First-principles data

[DFT (r2SCAN)] ThTaN3 (thorium tantalum nitride) [Pm-3m, No. 221]: average volume per atom = 13.2 Å3/atom
[r2SCAN+U] LiFe3Cr2O8 [Imm2]: mass density = 4.65 g/cm^3, decomposition energy (negative if stable) = 28 meV/atom
[PBEsol+DMFT at 600 K] RbCrCl3 (rubidium chromium chloride) [P4/mbm, No. 127], double counting: following, kelvin: 600: magnetic-ion contribution to the states at the poorer edge of that gap = 81 %
[DFT (r2SCAN)] Cu3ZnSb2 (copper zinc antimonide) [P-4m2, No. 115]: mass density = 8.19 g/cm^3, decomposition energy (negative if stable) = 130 meV/atom, E_coh per atom = 2.96 eV per atom, density of states at the Fermi level = 0.28 per eV per atom
[DFT (r2SCAN)] Cu3KSi4O12 [C2/m, No. 12]: average volume per atom = 11.8 Å3/atom
[DFT (r2SCAN)] EuAgAs [P63/mmc]: formation energy per atom = -0.91 eV per atom
[hybrid DFT (HSE06)] CsGaO2 (cesium gallium oxide) [I-42d, No. 122]: calculated minimum vertical gap between the valence and conduction bands = 4.95 eV
[DFT (r2SCAN)] sodium borofluoride (NaBF4) [P6222, No. 180]: net magnetization = 0.00 μB/atom
[DFT (r2SCAN)] K-Ni compound KNi5 [P6/mmm, No. 191]: max. atomic moment = 0.78 μ_B, magnetisation μ0M = 0.47 T, absolute spin polarisation at the Fermi level = 82 %, E(lowest non-FM order) − E(FM) = 44 meV per magnetic atom
[DFT-PBEsol] LiPd2H2 (lithium palladium hydride) [P-3m1, No. 164]: mass density = 7.75 g/cm^3, density of states at the Fermi level = 0.21 per eV per atom
[DFT (r2SCAN)] ZnRbCsBrCl3 [Pnma, No. 62]: mass density = 3.38 g/cm^3, decomposition energy (negative if stable) = -4 meV/atom, E_coh per atom = 3.05 eV per atom
[DFT-PBE] 15R-SiC [R3m]: decomposition energy (negative if stable) = -204 meV/atom
[DFT (r2SCAN)] CuMgC2O6 [P-1, No. 2]: formation energy per atom = -1.68 eV per atom
[hybrid DFT (HSE06)] PbLu2O4 (lead lutetium oxide) [Cmcm, No. 63]: net magnetization = 0.00 μB/atom
[r2SCAN+U] Li3NiCr2O6 [P-1]: net magnetization = 0.00 μB/atom
[r2SCAN+rVV10] K3Sc3Zr2O10 (potassium scandium zirconium oxide) [Cmcm, No. 63]: K0 = 82 GPa
[r2SCAN+U] Rb2MnO3 (rubidium manganese oxide) [Cmcm, No. 63]: max. atomic moment = 2.41 μ_B, magnetisation μ0M = 0.00 T, E(lowest non-FM order) − E(FM) = -11.5 meV per magnetic atom
[DFT (r2SCAN)] ThNi3Pt2 [P6/mmm]: formation energy per atom = -0.62 eV per atom
[DFT (r2SCAN)] LiAlC2O6 [P-31c, No. 163]: shear modulus = 46 GPa, elastic modulus (E) = 118 GPa
[DFT (r2SCAN)] Rb2ThF6 (rubidium thorium fluoride) [P-62m, No. 189]: formation energy per atom = -3.89 eV per atom
[DFT (r2SCAN)] CsTaVO5 [C2/m]: K0 = 68 GPa
[r2SCAN+U] orthorhombic AlFeO3: K0 = 200 GPa
[r2SCAN+rVV10] Na4Cu3Cr6Se12 (sodium copper chromium selenide) [P1, No. 1]: net magnetization = 0.76 μB/atom
[DFT (r2SCAN)] La-Y-Co-Ni compound LaYCo6Ni4 [P6/mmm, No. 191]: max. atomic moment = 1.86 μ_B, magnetisation μ0M = 0.78 T, absolute spin polarisation at the Fermi level = 71 %, E(lowest non-FM order) − E(FM) = 6 meV per magnetic atom